Calculated properties

When Hf3Ni2Si3Ge (space group Cm, No. 8) is calculated with r2SCAN+rVV10, the density of states within about 0.2 eV of the Fermi level is 0.312 states/eV per atom. When Ba3Ga2Ge2 (space group Immm) (on the lattice of Ba3Al2Ge2) is calculated with GGA-PBEsol, the density of states within about 0.2 eV of the Fermi level is 0.443 states/eV per atom, the shear modulus (Hill average) is 21.95 GPa, the Young's modulus (Hill average) is 53.64 GPa, the Poisson's ratio (Hill average) is 0.222, the longitudinal speed of sound in a polycrystal is 3.379 km/s and the transverse speed of sound in a polycrystal is 2.021 km/s. When MgSc4Al5 (space group P4/mmm) (-1.5% biaxial strain in the (001) plane) is calculated with r²SCAN, the density of states within about 0.2 eV of the Fermi level is 0.576 states/eV per atom, the energy relative to the unstrained cell is 1.636 meV/atom and the mean in-plane stress, positive in tension is -0.788 GPa. We ran v2-sregTM on D022 NbAl3 (space group I4/mmm) (+2% biaxial strain in the (110) plane, other dimensions held) and found that its density of states within about 0.2 eV of the Fermi level is 0.168 states/eV per atom and its mean Fermi velocity is 2.812 10⁵ m/s. We ran BLYP on Ga4NPSb2 (space group R3m) and found that its density of states within about 0.2 eV of the Fermi level is 0.147 states/eV per atom. When ScAuAg (space group I4mm, No. 107) is calculated with optB86b-vdW+SOC, the density of states within about 0.2 eV of the Fermi level is 0.384 states/eV per atom. When InScPt2Ga2 (space group P-3m1, No. 164) (7.5 GPa) is calculated with r²SCAN, the density of states within about 0.2 eV of the Fermi level is 0.387 states/eV per atom. When Pd3Zn2In (space group P4/mmm, No. 123) (uniaxial [100] strain of -3.6%) is calculated with LDA+SOC, the density of states within about 0.2 eV of the Fermi level is 0.311 states/eV per atom. We ran r²SCAN on MoGa (space group I4_1/amd, No. 141) and found that its density of states within about 0.2 eV of the Fermi level is 0.565 states/eV per atom. When Mg5PdIn2 (space group I4/mmm, No. 139) (-0.5% isotropic strain within the (001) plane) is calculated with HSE (remark: doubtful), the density of states within about 0.2 eV of the Fermi level is 0.363 states/eV per atom. When CaFeIrGe2 (space group I-4m2, No. 119) (+1.5% isotropic strain within the (100) plane) is calculated with LAK, the density of states within about 0.2 eV of the Fermi level is 0.447 states/eV per atom, the spin polarisation near the Fermi level is -0.34 % and the largest spin moment on one atom is 3.032 μB. When MgHg2SSe2 (space group P3m1, No. 156) (constrained to the MgCd2SSe2 lattice) is calculated with vdW-DF-cx, the density of states within about 0.2 eV of the Fermi level is 0.336 states/eV per atom. When NbTiN (space group P4/nmm, No. 129) is calculated with BEEF-vdW, the density of states within about 0.2 eV of the Fermi level is 0.423 states/eV per atom, the shear modulus (Hill average) is 85.84 GPa, the Young's modulus (Hill average) is 224.6 GPa, the elastic constant C11 is 348.1 GPa, the elastic constant C12 is 165.8 GPa and the elastic constant C13 is 131.0 GPa. When TiNbSi4 (space group F222) (-1.2% uniaxial strain along [010]) is calculated with SCAN, the density of states within about 0.2 eV of the Fermi level is 0.243 states/eV per atom. When Fe6InGe (space group P4/mmm, No. 123) is calculated with GAM, the density of states within about 0.2 eV of the Fermi level is 0.702 states/eV per atom, the spin polarisation near the Fermi level is -49.30 % and the largest spin moment on one atom is 2.807 μB. When Zr6GaP2 (space group P-62m, No. 189) is calculated with GGA-PBEsol (remark: doubtful: the average over energy may be far from the value at the Fermi level itself, and can even change the other way), the density of states within about 0.2 eV of the Fermi level is 0.402 states/eV per atom.